DFT results

Crystal	System	Functional	Result
(Be, Ge)-codoped w-GaN with Be on 25% and Ge on 25% of cation sites	fully relaxed, single Ga24Be12Ge12N48 SQS	r²SCAN+rVV10	effective coordination number of Ga 3.9; average bond length of Ga 1.929 angstrom; effective coordination number of Be 3.8; average bond length of Be 1.794 angstrom; effective coordination number of Ge 3.9; average bond length of Ge 1.867 angstrom
cubic zinc-blende GaN with 8.33% of the cations substituted by Li and 8.33% by Ta	fully relaxed, single Ga40Li4Ta4N48 SQS	r²SCAN+rVV10	effective coordination number of Ga 3.9; average bond length of Ga 1.943 angstrom; effective coordination number of Ta 3.9; average bond length of Ta 1.939 angstrom; effective coordination number of Li 3.8; average bond length of Li 2.026 angstrom
planar-constrained hexagonal h-GaN with 16.7% of the cations replaced by In	Ga40In8N48 SQS supercell, one configuration, coherent with wurtzite (0001) at -1% biaxial strain	r²SCAN+rVV10	effective coordination number of Ga 3.1; average bond length of Ga 1.837 angstrom; effective coordination number of In 3.5; average bond length of In 2.056 angstrom; effective coordination number of N 3.0; average bond length of N 1.854 angstrom
magnesium and hafnium co-doped GaN, hexagonal BN-like polymorph with planarity enforced, 8.33% and 8.33% of cation sites respectively	Ga40Mg4Hf4N48 SQS supercell, one configuration, coherent with wurtzite (0001) at 0% biaxial strain	r²SCAN+rVV10	effective coordination number of Ga 3.1; average bond length of Ga 1.860 angstrom; effective coordination number of Mg 3.5; average bond length of Mg 1.986 angstrom; effective coordination number of Hf 4.0; average bond length of Hf 2.023 angstrom
cubic zinc-blende GaN with 25% of the cations substituted by Be and 25% by Si	fully relaxed, single Ga24Be12Si12N48 SQS	r²SCAN+rVV10	effective coordination number of Ga 3.9; average bond length of Ga 1.925 angstrom; effective coordination number of Si 3.9; average bond length of Si 1.758 angstrom; effective coordination number of Be 3.7; average bond length of Be 1.775 angstrom
layered hexagonal (held flat) GaN with Zn on 6.25% of the cation sites and W on 2.08% of the cation sites	stress-free, one quasi-random Ga44Zn3WN48 cell	r²SCAN+rVV10	effective coordination number of Ga 3.5; average bond length of Ga 1.938 angstrom; effective coordination number of Zn 3.3; average bond length of Zn 1.988 angstrom; effective coordination number of W 3.9; average bond length of W 1.901 angstrom
(Ca, Si)-codoped w-GaN with Ca on 16.7% and Si on 16.7% of cation sites	(0001) epitaxial film, 0% biaxial strain, alloy modeled by one Ga32Ca8Si8N48 SQS	r²SCAN+rVV10	effective coordination number of Ga 3.8; average bond length of Ga 1.945 angstrom; effective coordination number of Ca 4.0; average bond length of Ca 2.258 angstrom; effective coordination number of Si 3.8; average bond length of Si 1.774 angstrom
wurtzite GaN with Mg on 12.5% of the cation sites and Sn on 12.5% of the cation sites	stress-free, one quasi-random Ga36Mg6Sn6N48 cell	r²SCAN+rVV10	effective coordination number of Ga 3.9; average bond length of Ga 1.951 angstrom; effective coordination number of Sn 4.0; average bond length of Sn 2.052 angstrom; effective coordination number of Mg 4.0; average bond length of Mg 2.052 angstrom